{"formula": "low-density a-InGaZnO4 (ρ = 4.75 g/cm³)", "case": "Zn atom (bonded to 3 O; to 4 O without the defect; 2.31 Å from the defect) at an O vacancy holding one H (charge -1; as H on metal; the missing O was bonded to 1 In and 3 Zn; nearest metals Zn at 1.7 Å, In at 2.0 Å, Zn at 2.3 Å, Zn at 3.1 Å and Zn at 3.2 Å)", "xc": "LAK on r2SCAN geometries", "remark": "such values missed their lab check; a learned potential made the glass; it may ionize in a larger cell; metals trap two of the electrons, and in HSE06 such forms are almost never as stable as charge +1; the sign means little, as η is near 1", "nuclear quadrupole coupling constant C_Q of ⁶⁷Zn [MHz]": -41.4}